Simulation summary

formula  symmetry  case  functional  remark  result
GaN(0001) with three F for every four top Ga atoms and adsorbed H2O  -  associative (non-dissociative) adsorption at 0.95 nm⁻²  r²SCAN+rVV10  the slab has an unscreened polarization field; a bond of the surface opens  adsorbate charge state from Bader charge analysis (net charge, electron gain negative) 0.11 e; vacuum energy level shift on adsorption -0.05 eV
bulk Co  P63/mmc  etch reaction Co(s) + 2 HCl(g) + 2 NH3(g) → CoCl2(NH3)2(g) + H2(g)  rev-vdW-DF2//r²SCAN+rVV10  only r2SCAN+rVV10 has a lab check's verdict; another spin state is close in energy  overall reaction energy, normalized per atom removed -0.55 eV
additional F atom in a-TiN  -  in one cell, at the highest saddle of the easiest endless path, with nearby atoms Ti 2.03, Ti 2.03, Ti 2.09, N 2.23 Å away, without zero-point energy  RPBE on rescaled r²SCAN geometries  not checked against measurements; for H in metallic glasses such barriers are mostly above the measured ones; a learned potential made the glass  E_a,perm (per atom, vs. F2 gas) -1.31 eV; activation energy for diffusion 2.11 eV
4H-SiC  #186  O(C)–P(Si) pair, 4H polytype, charge +2, spin 1/2, on the hexagonal site of C and the quasi-cubic site of Si, about Cs symmetry, nucleus: Si with 4 C at 1.86 to 1.91 Å, 2.9 Å from the atom with the most spin, mean of 2 alike  DFT-HSE06  the isotropic part lacks core polarization  ²⁹Si isotropic hyperfine coupling constant -39.1 MHz; ²⁹Si dipolar hyperfine coupling T (A∥ = a_iso + 2T) -4.19 MHz
bare Mo(110) slab  -  O atom (bonded to C; one of 3 alike) of intact adsorbed Mo(CO)6, adsorption density 0.89 nm⁻²  PBEsol ΔSCF on r²SCAN+rVV10 geometries  its lab check passed, but had no case like this; partly dissociated, with a bond stretched by over 18%; a charge-transfer final state, so the main line may lie higher  O 1s binding energy (referenced to the Fermi level, calibrated to one measured line) 532.63 eV
reaction Cu(dmap)2* + H* → Cu(dmap)* + Hdmap* on Al-terminated θ-CuAl2(001)  -  Hdmap: 1-dimethylamino-2-propanol, dmap: 1-dimethylamino-2-propoxide  r²SCAN+rVV10//rev-vdW-DF2  this method puts whole depositions too far uphill  surface reaction energy ΔE, each adsorbate in its own cell -0.20 eV
OH-terminated amorphous SiO2 (4.1 OH nm⁻²)  -  MoCl5 adsorbed on a full inhibitor layer of pinacolborane (bound by HBpin + H* → BC6H12O2* + H2; 2.8 per nm²), less one molecule per cell,, supercell area of 1.45 nm²  HSE06-D3(BJ)//r²SCAN+rVV10  not checked against measurements; one patch of a glass that a learned potential made; the slab has a lower form  energy change on adsorption of the intact molecule (negative if bound) -0.89 eV
5-layer stack of WS2 in AbA BcB CbC AcA CaC stacking  -  site order: bottom to top, uppercase = anion  r²SCAN+rVV10  -  interplanar spacing across the van der Waals gap between layers 1 and 2 from the bottom 3.126 Å; interplanar spacing across the van der Waals gap between layers 2 and 3 from the bottom 3.124 Å; interplanar spacing across the van der Waals gap between layers 3 and 4 from the bottom 3.117 Å; interplanar spacing across the van der Waals gap between layers 4 and 5 from the bottom 3.134 Å
pair of neutral C and Pb atoms in vacuum  -  lowest-energy state found, with respect to the isolated atoms  scalar-relativistic CCSD(T)  not checked against measurements; lacks spin-orbit coupling, which matters here  pair interaction energy at an interatomic distance of 0.8 Å 159.1 eV; pair interaction energy at an interatomic distance of 0.9 Å 97.80 eV; pair interaction energy at an interatomic distance of 1 Å 60.86 eV; pair interaction energy at an interatomic distance of 1.1 Å 37.75 eV; pair interaction energy at an interatomic distance of 1.2 Å 22.92 eV; pair interaction energy at an interatomic distance of 1.3 Å 13.29 eV
gas-phase reaction Ba(NEtMe)2 → BaH(NEtMe) + MeN=CHMe  -  -  CCSD(T)//PBE0-D3(BJ)  not checked against measurements; the saddle lies below the separated products  single-step barrier height in enthalpy at 298 K 89.3 kJ/mol
gaseous ScCl3(C2H4)  -  name: trichloro(ethylene)scandium  binary-encounter-Bethe (BEB) theory on Hartree-Fock orbitals with an ωB97M-V threshold  not checked against measurements; Hartree-Fock's electronic state may differ from DFT's  total ionisation cross section σ_ion for 12 eV electrons 0.0989 Å²; total ionisation cross section σ_ion for 15 eV electrons 2.02 Å²; total ionisation cross section σ_ion for 20 eV electrons 6.13 Å²; total ionisation cross section σ_ion for 30 eV electrons 11.6 Å²; total ionisation cross section σ_ion for 50 eV electrons 16.0 Å²; total ionisation cross section σ_ion for 70 eV electrons 16.9 Å²
H/Si(110) at a coverage of one H on every top-layer Si atom  -  etch step (*Si)(*SiH)SiF2 + H2O(g) → (*SiH)SiF2(OH) + *SiH (H2O breaking the Si-Si back bond; once the site has reacted with 1 HF), in-plane cell area of 1.25 nm²  r²SCAN+rVV10  its k-points omit Γ, so the gap may be too wide  calculated thin-slab energy gap before the reaction step, taking surface states into account 2.05 eV; calculated HOMO–LUMO gap of the thin slab at the transition state, including surface states 1.88 eV; calculated band gap of the thin slab with adsorbed products, including surface states 2.11 eV
diamond (C)  -  Si(C)–C(i) pair, charge -2, atom: Si with 5 C at 1.74 to 1.95 Å, part of the defect  PBEsol ΔSCF on r²SCAN geometries  such values missed their lab check; the frozen core may make Si's shifts 10 to 20% too large  ΔE_B(Si 2p) relative to Si_C (q = 0) -2.45 eV
NH2* → NH* + H* on the N-terminated ε-TaN(10-11) surface  -  -  harmonic transition-state theory on RPBE//rev-vdW-DF2  -  log10 of the forward rate coefficient in s⁻¹ at 200 °C 3.2; log10 of the forward rate coefficient in s⁻¹ at 300 °C 4.9; log10 of the forward rate coefficient in s⁻¹ at 400 °C 6.2; log10 of the reverse rate constant in s⁻¹ at 300 °C, per site at unit coverages -1.1
H2(ads) + F(ads) → HF(ads) + H(ads) on Al-terminated RuAl(100)  -  -  harmonic transition-state theory on RPBE//rev-vdW-DF2  -  log10 of the forward rate constant in site⁻¹ s⁻¹ at 200 °C and unit coverages -6.4; log10 of the forward rate constant in site⁻¹ s⁻¹ at 300 °C and unit coverages -3.7; log10 of the forward rate constant in site⁻¹ s⁻¹ at 400 °C and unit coverages -1.8
the gas-phase reaction HfCl4 → HfCl3 + Cl  -  -  a collision-limit estimate on r²SCAN-D4//PBE0-D3(BJ)  not checked against measurements  log10 of an upper bound on the high-pressure rate constant in s⁻¹ at 200 °C -38.4; log10 of an upper bound on the high-pressure rate constant in s⁻¹ at 300 °C -28.7; log10 of an upper bound on the high-pressure rate constant in s⁻¹ at 400 °C -21.9
adsorbed TiCl2 on the Al-terminated γ-TiAl(110) surface  -  -  rev-vdW-DF2  -  sum of net atomic Bader charges over the adsorbate -0.50 e; adsorption-induced work function change at a coverage of one adsorbate per 1.37 nm² 0.16 eV; top harmonic vibrational frequency of the adsorbed species 364 cm-1
HCOOH* dissociation to CHOH* + O* at the (110) surface of tungsten  -  -  rev-vdW-DF2  -  d(O–C) at the transition state for the bond being cleaved 1.92 Å; ν_imag of the transition state (magnitude, slab frozen) 286 cm-1; net atomic Bader charges summed over the adsorbate in the transition state -1.16 e; ΔZPE‡ (forward) -0.05 eV
gas-phase dissociation RhCp(chd) → RhCp + chd  -  chd: 1,3-cyclohexadiene  PBE0-D3(BJ)//ωB97X-D3(BJ)  not checked against measurements  bond dissociation energy at 0 K 3.34 eV
decomposition of adsorbed star-like C4 to adsorbed CCC and an adsorbed C atom over Ru(0001)  -  star-C4: three bare carbon atoms around a fourth  RPBE//rev-vdW-DF2  -  energy barrier for the surface reaction from the adsorbed initial state 0.72 eV
interstitial B at the (131) twin boundary in C54 TiSi2  -  1.37 solute atoms per nm², with a the shortest axis and c the longest  DFT-r2SCAN  -  smallest distance between an boron atom and any silicon atom 1.91 Å; smallest distance between an boron atom and any titanium atom 2.29 Å; Bader charge of the B solute -2.49 e; normal expansion relative to the clean grain boundary 0.10 Å
P42/nmc tetragonal Hf0.5Zr0.5O2 containing 12.5% yttrium and 6.25% tungsten on the metal sites  -  fully relaxed, single Hf13Zr13Y4W2O64 SQS  DFT (LDA)  not checked against measurements; the tetragonal cell is distorted, and is tetragonal only on average; the atoms moved further after the cell was relaxed, which leaves some stress  shortest axis of the pseudocubic unit cell 5.040 Å; intermediate pseudocubic lattice parameter 5.069 Å; max(a_pc, b_pc, c_pc) 5.165 Å
gas-phase formation of Ir(HCOO)F5 and HF from IrF6 and HCOOH by protonolysis  -  -  CCSD(T)//ωB97X-D3(BJ)  the same calculation in ωB97M-V missed its lab check on transition metals' reaction enthalpies; strong spin-orbit coupling is left out  enthalpy of reaction at 298 K 48.3 kJ/mol
pair of neutral Te and Hf atoms in vacuum  -  head-on approach along the lowest potential curve found, at the stated c.m. energy  scalar-relativistic LDA  not checked against measurements; lacks spin-orbit coupling, which matters here  minimum approach distance at an energy of 1 eV 1.919 Å; minimum approach distance at an energy of 3 eV 1.867 Å; minimum approach distance at an energy of 10 eV 1.737 Å; minimum approach distance at an energy of 30 eV 1.533 Å; minimum approach distance at an energy of 100 eV 1.246 Å